Computed values

Compound & Space group & Case & Method & Remark & Result \\
\hline
the reaction Ru(cyclo[CH2CHCHCHCHCH])(cymene)* → Ru(cymene)* + cyclo[CH2CHCHCHCHCH]* on Ru(10-11) & - & cymene: p-cymene & harmonic transition-state theory on optB88-vdW//rev-vdW-DF2 & the same calculation in rev-vdW-DF2 missed its lab check on barriers; the barrier may be too low, as DFT didn't follow the whole path; the barrier may be far too high, as the path may not begin at the reactant's lowest pose & log10 of the forward rate constant in s⁻¹ (200 °C) 4.9; log10 of the forward rate constant in s⁻¹ (300 °C) 6.4; log10 of the forward rate constant in s⁻¹ (400 °C) 7.5; log10 of the backward rate constant in s⁻¹ (300 °C, per site at unit coverages) -0.3 \\
reaction AlH$_3$Cl* + Cu* → AlH$_2$Cl* + CuH* on Al-terminated θ-CuAl$_2$(001) & - & - & rev-vdW-DF2 & the saddle has no imaginary mode on a rigid slab & Al-H distance in the transition state (breaking bond) 1.79 Å; H-Cu distance in the transition state (forming bond) 2.43 Å; net Bader charge on the adsorbate in the transition state -1.80 e; zero-point correction to the forward barrier -0.02 eV \\
methanol vapor adsorbed on unpassivated Mo(110) & - & coverage 0.89 per nm², intact & r2SCAN+rVV10 & at best metastable, as a reacted form is lower in r2SCAN+rVV10 & deformation energy of the surface 0.07 eV; deformation energy of the adsorbate 0.03 eV; interaction energy of the deformed adsorbate and surface -1.07 eV; nonlocal dispersion term of the adsorption energy -0.23 eV; zero-point energy change on adsorption 0.04 eV; highest harmonic wavenumber of the adsorbate 3670 cm-1 \\
bare amorphous InGaZnO4 & - & In atom (bonded to 3 C, and to O of the surface) of intact adsorbed InEt3, coverage 0.86 per nm² & r2SCAN on r2SCAN+rVV10 geometries & one small patch, and a learned potential made the glass; at best metastable, as a reacted form is lower & Bader charge of In (ground state) 1.26 e; Bader charge of In (with the core hole, counting its charge) 1.59 e; adsorbate's gain of Bader electrons with the core hole (which overstates the charge transfer) 0.20 \\
surface step IrF* + H* → Ir* + HF* on IrAl(110) terminated by both Al and Ir & - & - & rev-vdW-DF2 & this method missed its lab check; the saddle is only one stage's, and another may be higher; DFT didn't follow the whole path & activation barrier from the separately adsorbed reactants 1.35 eV \\
amorphous In-Ga oxide (In:Ga = 1:1) & - & O atom (bonded to 1 In and 2 Ga; 3.46 Å from the defect) at an O vacancy (charge +2; the missing O was bonded to 1 In and 2 Ga; nearest metals Ga at 1.7 Å, Ga at 1.8 Å, In at 2.1 Å, Ga at 3.0 Å and Ga at 3.2 Å) & HSE06 on r2SCAN geometries & such values missed their lab check; a learned potential made the glass & quadrupole coupling C_Q of ¹⁷O 5.76 MHz \\
amorphous Ga-Zn oxide (Ga:Zn = 1:5) & - & Zn atom (neighbours O at 1.93, 1.98, 2.02 and 2.07 Å; nearest metal Zn at 2.77 Å; 5.26 Å from the defect) at an O vacancy (charge +1; the missing O was bonded to 4 Zn; nearest metals Zn at 1.7 Å, Zn at 1.9 Å, Zn at 2.1 Å, Zn at 2.5 Å and Zn at 3.4 Å) & HSE06 on r2SCAN geometries & not checked against measurements; a learned potential made the glass; the isotropic part lacks core polarization; this form is never the stable one in HSE06 & isotropic ⁶⁷Zn hyperfine coupling 5.3 MHz; principal ⁶⁷Zn hyperfine value (smallest in size) 4.8 MHz; principal ⁶⁷Zn hyperfine value (middle in size) 4.9 MHz; principal ⁶⁷Zn hyperfine value (largest in size) 6.1 MHz \\
bare TiN(100) surface & - & bis(cyclopentadienyl)ruthenium adsorbed on a full inhibitor layer of 3-hexyne (bound by hexyne → C6H9* + ½ H2; 2.8 per nm²), less one molecule per cell,, 1.78 nm² cell, gas at 10 Pa & transition-state theory on rev-vdW-DF2//r2SCAN+rVV10 & not checked against measurements; with estimated vibrations & log10 of the equilibrium fractional coverage by the intact molecule, ignoring reactions (250 °C) -5.8 \\
orthorhombic Pca2₁ HfO$_2$ & - & clamped to the polar phase's (001) plane at -3% biaxial strain, in its own lowest orientation & r2SCAN+rVV10 & not checked against measurements & theoretical band gap 4.88 eV \\
boron monophosphide & #216 & Te replacing P at the coherent twin interface with (111) twin plane, a rotation twin, charge +1 & r2SCAN (VASP) & - & Bader charge of Te (on the site nearest the fault plane) 0.0 e; shortest Te-B distance (on the site nearest the fault plane) 2.180 Å; displacement of Te off its site (on the site nearest the fault plane) 0.01 Å; Bader charge of Te (far from the fault) 0.0 e; shortest Te-B distance (far from the fault) 2.176 Å; displacement of Te off its site (far from the fault) 0.00 Å \\
CuY & #221 & r2SCAN structure & r2SCAN with spin–orbit coupling + Boltzmann transport with a constant mean free path & the same calculation in r2SCAN missed its lab check & ordinary weak-field Hall coefficient at 295 K (negative if electron-like) 1.18 ×10⁻¹⁰ m³/C \\
indium monoantimonide & #216 & Ge_Sb at the ISF on the (111) plane, charge -1, relative to its site in the bulk on the polar fault's lower-energy side & r2SCAN (VASP) & not checked against measurements; uncertain by about 0.005 eV from the potential step across the fault & site energy (0.5 Å from the fault's middle towards the anion face, in hexagonal stacking) 0.040 eV; site energy (3.3 Å from the fault's middle towards the cation face, in hexagonal stacking) 0.025 eV; site energy (4.3 Å from the fault's middle towards the anion face, in cubic stacking) 0.012 eV; site energy (7.1 Å from the fault's middle towards the cation face, in cubic stacking) 0.004 eV \\
reaction BH$_2$(CF$_3$)(g) + e⁻ → BH$_2$⁺(g) + CF$_3$(g) + 2e⁻ & - & - & CCSD(T)//ωB97X-D3(BJ) & not checked against measurements & thermochemical threshold energy at 0 K 12.63 eV \\
reaction of H$_2$SO$_4$ with TaO(OH)$_2$–OTaO(OH)$_2$ (model compound for Ta$_2$O$_5$) that cleaves the Ta–O linkage in aqueous solution & - & 3 further explicit waters, etchant at 1 mol/L, its parts already together, a path on which the metal first binds the new group & r2SCAN-D4/SMD//B3LYP-D4 & this method missed its lab check; includes the metal's uptake of water; the metal may hold too few waters; forms with a further bridge, which can be much lower, were left out & Gibbs energy of the fourth transition state relative to the separated reactants (Ta-O breaks, 25 °C) -76.2 kJ/mol; Gibbs energy of the product complex relative to the separated reactants (25 °C) -76.6 kJ/mol \\
interstitial H in amorphous In-Zn oxide (In:Zn = 1:1) & - & 162-atom sample no. 7, Fermi level at the conduction band minimum, against ½H2 & r2SCAN & a learned potential made the glass; not checked against measurements; the trap may ionise in a larger cell; includes a lasting rearrangement of the glass & formation energy at the most stable site (charge -1, as a hydroxyl beside two trapped electrons) 0.64 eV \\
non-crystalline In–Ga–Zn oxide with [In]:[Ga]:[Zn] = 5:1:6 & - & Zn atom (neighbours O at 1.94, 1.99 and 2.14 Å; H at 1.58 Å; nearest metal Zn at 2.77 Å; 1.58 Å from the defect) at an O vacancy holding one H (charge -1; as H on metal; the missing O was bonded to 2 In and 2 Zn; nearest metals Zn at 1.8 Å, In at 2.0 Å, Zn at 2.3 Å, In at 2.7 Å and In at 3.7 Å) & r2SCAN ΔSCF & not checked against measurements; a learned potential made the glass; it may ionize in a larger cell; metals trap two of the electrons, and in HSE06 such forms are almost never as stable as charge +1; without the cell's charged background, about 0.2 eV higher per unit of positive charge & core-level Zn 2p binding-energy shift (relative to its element's mean in the defect-free film) 0.08 eV \\